Simulation summary

Task: estimate the ωB97X-D3(BJ) result for the gas-phase oxidative addition of N2H4 to Pt(CH3)2(CO) to form Pt(CH3)2(NH2)2(CO).
Answer: Hirshfeld atomic charge q(Pt) in the product 0.52 e

Q: What does ωB97X-D3(BJ) give for the insertion reaction Pt(CH3)2(CO)2 + SiF2 → Pt(SiF2CH3)(CH3)(CO)2 in the gas phase?
A: The Hirshfeld atomic charge q(Pt) in the product is 0.18 e and the Hirshfeld atomic charge q(Si) in the product is 0.34 e.